crystal, space group, theory, result
strontium tantalum vanadium oxide (Sr2TaVO6), I4/m, r2SCAN+U, zz component of the Sr electric-field-gradient tensor in its principal axis system -2.54 ×10²¹ V/m²; EFG asymmetry parameter η at the Sr site 0.00; Sr quadrupolar coupling magnitude 18.7 MHz; highest zero-field quadrupole resonance frequency of the Sr nuclei 3.12 MHz; zz component of the Ta electric-field-gradient tensor in its principal axis system -4.18 ×10²¹ V/m²; EFG asymmetry parameter η at the Ta site 0.00
Mg2Ir3Zn3 intermetallic, Amm2, r²SCAN, bulk modulus K 157 GPa
Nb1 Po1 Rb3 Se3, R3m, r2SCAN+rVV10, me* (∥ ab) 1.7 mₑ; effective electron mass in the c direction 0.98 mₑ
palladium aluminum phosphide (Pd8AlP2), C2/m, r²SCAN, zz component of the Al electric-field-gradient tensor in its principal axis system 1.25 ×10²¹ V/m²; EFG asymmetry parameter η at the Al site 0.65; Al quadrupolar coupling magnitude 4.43 MHz; highest zero-field quadrupole resonance frequency of the Al nuclei 1.24 MHz; zz component of the P electric-field-gradient tensor in its principal axis system -1.28 ×10²¹ V/m²; EFG asymmetry parameter η at the P site 0.51